{"compound": "W(110), with half a layer of O in threefold hollows (2×1) versus amorphous SiO2 with 4.1 OH per nm²", "system": "initial uptake of HfCl4 with no inhibitor, under 10 Pa of precursor", "method": "transition-state theory on r²SCAN+rVV10 (no better than guessing on published processes)", "remark": "this method missed its lab check on sticking probabilities; first steps on ideal surfaces, not a film's selectivity; one patch of a glass that a learned potential made; the slab has a lower form; this approach missed its lab check on selectivity; uptake on O-covered W may be too high", "log10 of the uptake rate on O-covered W over that on SiO2 (150 °C)": 0.0, "log10 of the uptake rate on O-covered W over that on SiO2 (250 °C)": 0.0, "log10 of the uptake rate on O-covered W over that on SiO2 (350 °C)": 0.0}